DFT results

1. CuZnO<sub>2</sub> (P3m1, No. 156), +2% [1-100] uniaxial strain, lateral dimensions fixed: DFT (PBEsol) (remark: doubtful) uniaxial stress σ (positive in tension) 3.898 GPa
2. Rb<sub>3</sub>ReO<sub>4</sub> (Imm2, No. 44), -1.2% [001] uniaxial strain: AM05 uniaxial stress σ (positive in tension) -0.281 GPa
3. Pb2CdSnTe4 (R3m), -1.5% uniaxial strain along [0001], other dimensions held: HSE06 hybrid DFT uniaxial stress σ (positive in tension) -0.986 GPa
4. KLaSn<sub>2</sub>O<sub>6</sub> (P4/mmm, No. 123), +2.4% [100] uniaxial strain, lateral dimensions fixed: r2SCAN meta-GGA uniaxial stress σ (positive in tension) 6.606 GPa
5. PtIn<sub>2</sub>GeO<sub>6</sub> (R3, No. 146), +1.2% [0001] uniaxial strain: MACE-MPA-0 (machine-learned potential) uniaxial stress σ (positive in tension) 1.815 GPa
6. keatite (silica), -4.5% [110] uniaxial strain, lateral dimensions fixed: DFT (PBEsol) uniaxial stress σ (positive in tension) -6.126 GPa
7. Mg<sub>2</sub>BeZn<sub>2</sub>Te<sub>5</sub> (I-4m2, No. 119), -1.6% [110] uniaxial strain: HSE06 hybrid DFT (remark: doubtful: the result may have an error that comes from the set-up or the analysis) uniaxial stress σ (positive in tension) -0.166 GPa
8. TiVMo<sub>2</sub>O<sub>6</sub> (R3, No. 146), +2% [0001] uniaxial strain, lateral dimensions fixed: r2SCAN meta-GGA (remark: doubtful) uniaxial stress σ (positive in tension) 6.459 GPa
9. In<sub>3</sub>Ga<sub>2</sub>As<sub>3</sub>Sb<sub>2</sub> (I-4m2, No. 119), -0.8% [100] uniaxial strain: TM uniaxial stress σ (positive in tension) -0.577 GPa
10. KC<sub>2</sub>N<sub>2</sub>I (C2/m, No. 12), +1% [010] uniaxial strain: mBEEF uniaxial stress σ (positive in tension) 0.081 GPa
11. Co<sub>6</sub>PtPd (P4/mmm, No. 123), +2.4% [110] uniaxial strain: MACE-MPA-0 (machine-learned potential) uniaxial stress σ (positive in tension) 6.039 GPa
12. LaGa<sub>6</sub>Al (P4/mmm, No. 123), +2% [110] uniaxial strain: r2SCAN meta-GGA uniaxial stress σ (positive in tension) 0.134 GPa
13. Y<sub>2</sub>MnS<sub>4</sub> (Fd-3m, No. 227), +3% [001] uniaxial strain: DFT (PBEsol) uniaxial stress σ (positive in tension) 1.770 GPa
14. 1T-vanadium ditelluride (P-3m1, No. 164), +0.5% [0001] uniaxial strain: rev-vdW-DF2 uniaxial stress σ (positive in tension) 0.099 GPa
15. LuHI<sub>2</sub> (P6<sub>3</sub>/mmc, No. 194), +1.6% [11-20] uniaxial strain, lateral dimensions fixed: HSE06+D3 (remark: doubtful: the cell may not be fully relaxed) uniaxial stress σ (positive in tension) 1.217 GPa
16. Pd<sub>8</sub>Sn<sub>3</sub> (C2/m, No. 12), +4.5% [100] uniaxial strain, lateral dimensions fixed: r2SCAN meta-GGA uniaxial stress σ (positive in tension) 7.875 GPa
17. Ac<sub>2</sub>HfN<sub>2</sub>S<sub>2</sub> (I4/mmm, No. 139), +3% [001] uniaxial strain: SevenNet-l3i5+D3(BJ) (machine-learned potential) uniaxial stress σ (positive in tension) 6.154 GPa
18. Ba2IrNiZn6 (R-3m), -1% uniaxial strain along [1-100]: PET-OMat-S (machine-learned potential) uniaxial stress σ (positive in tension) -0.162 GPa
19. K<sub>2</sub>PbCd<sub>2</sub>Te<sub>4</sub> (C2/m, No. 12), +1% [100] uniaxial strain: DFT (PBEsol) uniaxial stress σ (positive in tension) 0.391 GPa
20. Ga7N3As3Sb (Imm2), +2% uniaxial strain along [100]: DFT (PBEsol) uniaxial stress σ (positive in tension) 1.480 GPa
21. C24H56BiI9N4 (P-1), +3% uniaxial strain along [010]: HSE06 hybrid DFT (remark: doubtful: the cell may not be fully relaxed) uniaxial stress σ (positive in tension) 0.103 GPa